DFT results

- Ag3Cu7 (P4/mmm): hybrid DFT (HSE06) electronic DOS in a window of about ±0.2 eV centered on the Fermi energy 0.249 states/eV per atom
- AuCuNi3Sn2 (Cm), (010) surface, 7.8 Å film: DFT (r2SCAN) electronic DOS in a window of about ±0.2 eV centered on the Fermi energy 0.639 states/eV per atom
- (001) alpha-UB2C surface, 8.1 Å thin film: SG4 electronic DOS in a window of about ±0.2 eV centered on the Fermi energy 1.250 states/eV per atom
- FePt2Au (R-3m), (11-20) surface, 8.3 Å film: HSE12s electronic DOS in a window of about ±0.2 eV centered on the Fermi energy 0.274 states/eV per atom, spin polarisation near the Fermi level -24.65 %, maximum spin magnetic moment on a single atom 3.573 μ_B
- (001) NiCo4 surface (Immm), 18.3 Å thin film: DFT (PBEsol) electronic DOS in a window of about ±0.2 eV centered on the Fermi energy 1.167 states/eV per atom, spin polarisation near the Fermi level -74.24 %, maximum spin magnetic moment on a single atom 1.800 μ_B
- (101) RhLaAsF surface (P4/nmm), 10.9 Å thin film: OFR2 electronic DOS in a window of about ±0.2 eV centered on the Fermi energy 0.324 states/eV per atom
- PdBaSi3 (I4mm): HISS electronic DOS in a window of about ±0.2 eV centered on the Fermi energy 0.318 states/eV per atom
- (100) TlFe2Se2 surface (I4/mmm), 5.4 Å thin film: hybrid DFT (HSE06) electronic DOS in a window of about ±0.2 eV centered on the Fermi energy 0.220 states/eV per atom, spin polarisation near the Fermi level -81.31 %, maximum spin magnetic moment on a single atom 3.302 μ_B
- (10-11) PtRh surface (R-3m), 7.0 Å thin film: DFT (r2SCAN) electronic DOS in a window of about ±0.2 eV centered on the Fermi energy 1.726 states/eV per atom
- (010) ordered Sn0.25Ge0.75 surface (Imm2), H-passivated thin film, t = 13.7 Å: r2SCAN+SOC electronic DOS in a window of about ±0.2 eV centered on the Fermi energy 0.017 states/eV per atom
- (11-20) NiPtCoSi3 surface (R3m), 5.6 Å thin film: DFT (r2SCAN) (remark: doubtful: the cells may differ in a second way, such as a distortion that only some of them made, so their differences needn't come from the stated change) electronic DOS in a window of about ±0.2 eV centered on the Fermi energy 0.589 states/eV per atom
- (10-10) IrV3Zr2 surface (P6_3/mmc), 13.3 Å thin film: HSE12s electronic DOS in a window of about ±0.2 eV centered on the Fermi energy 0.842 states/eV per atom
- (110) ordered Hf0.5Zr1.5Au surface (P4mm), 4.6 Å thin film: DFT (PBEsol) electronic DOS in a window of about ±0.2 eV centered on the Fermi energy 1.423 states/eV per atom
- michenerite (BiPdTe), (001) facet, 10.0 Å thin film: DFT (r2SCAN) electronic DOS in a window of about ±0.2 eV centered on the Fermi energy 0.439 states/eV per atom
- ScHf2N3 (P-3m1), (10-10) surface, 11.0 Å film: DFT (r2SCAN) electronic DOS in a window of about ±0.2 eV centered on the Fermi energy 0.260 states/eV per atom
- CuAu5 (Amm2): BEEF-vdW electronic DOS in a window of about ±0.2 eV centered on the Fermi energy 0.300 states/eV per atom
- InScSr, (100)-oriented film, ~7 Å thick, indexed on the ordered crystal's axes: DFT (PBEsol) electronic DOS in a window of about ±0.2 eV centered on the Fermi energy 1.115 states/eV per atom
- (101) Sc5Si3 surface (I4/mcm), 4.8 Å thin film: DFT (r2SCAN) electronic DOS in a window of about ±0.2 eV centered on the Fermi energy 1.132 states/eV per atom
- (10-10) MAX-phase GaV2C surface, 5.0 Å thin film: rev-vdW-DF2 electronic DOS in a window of about ±0.2 eV centered on the Fermi energy 0.792 states/eV per atom
- (001) Au3Sc surface (Pmmn), 10.0 Å thin film: DFT (PBEsol) electronic DOS in a window of about ±0.2 eV centered on the Fermi energy 0.459 states/eV per atom
- Ta5Ga3, (100) film, about 10 Å thick, with In for the outermost Ga: DFT (LDA) electronic DOS in a window of about ±0.2 eV centered on the Fermi energy 0.788 states/eV per atom
- (10-10) Ga4Pt2RhBa surface (R-3m), 4.9 Å thin film: hybrid DFT (HSE06) electronic DOS in a window of about ±0.2 eV centered on the Fermi energy 0.350 states/eV per atom
- (100) CuAg2SbSe4 surface (I-42m), 8.6 Å thin film: HISS electronic DOS in a window of about ±0.2 eV centered on the Fermi energy 0.462 states/eV per atom
- (010) TiNb2C3 surface (C2/m), 4.7 Å thin film: DFT (PBEsol) electronic DOS in a window of about ±0.2 eV centered on the Fermi energy 0.556 states/eV per atom